DFT results

With PBEsol, we obtain for NbSF2 (P4/mmm) (-4.5% biaxial strain in the (001) plane, other dimensions held) a mean density of states in a window of roughly ±0.2 eV centred on E_F of 0.375 states/eV per atom, a Fermi-surface average of v_F of 5.881 10⁵ m/s, a total energy per atom referenced to zero strain of 81.66 meV/atom and an average in-plane stress (tensile positive) of -16.81 GPa. With PBEsol, we obtain for GdZnTl (P63/mmc, hexagonal) (+1.6% equibiaxial strain in (0001), other strain components zero) a maximum atom-resolved spin moment of 6.886 μB and an average in-plane stress (tensile positive) of 2.653 GPa.